ordered Sn0.5Si1.5GeC (Pmm2, #25); LDA (remark: doubtful: it includes the strain energy of another functional's geometry); heat of formation 0.40 eV/atom
calcium tungstate (CaWO4) (I41/amd, #141); r2SCAN; heat of formation -2.82 eV/atom; vs measured: CaWO4 (tetragonal, I41/a): formation enthalpy = -1641 kJ/mol
BiSbSeTe2, two-dimensional crystal; PET-OMAD-S (machine-learned potential); heat of formation -0.22 eV/atom
ZrW2N3 (I4/mmm, #139); PET-OMat-S (machine-learned potential); heat of formation -0.45 eV/atom